{"compound": "gas-phase reaction GaI3 + H2S → GaI2(SH) + HI", "method": "r²SCAN-D4//PBE0-D3(BJ)", "remark": "not checked against measurements", "ΔH_298K for the reaction [kJ mol⁻¹]": 33.0}
{"compound": "gas-phase reaction Ge(NEt2)4 + H2S → Ge(NEt2)3(SH) + HNEt2", "method": "ωB97M(2)//PBE0-D3(BJ)", "remark": "not checked against measurements", "ΔH_298K for the reaction [kJ mol⁻¹]": -40.4}
{"compound": "gas-phase reaction AlH2Cl → AlHCl + H", "method": "ωB97M(2)//PBE0-D3(BJ)", "remark": "not checked against measurements", "ΔH_298K of reaction [kJ mol⁻¹]": 352.7}
{"compound": "gas-phase ligand exchange Rh(C2H4)2Cp + AlCl3 → Rh(C2H4)2Cl + AlCpCl2", "method": "r²SCAN-D4//ωB97X-D3(BJ)", "remark": "not checked against measurements", "298 K reaction enthalpy [kJ mol⁻¹]": 137.5}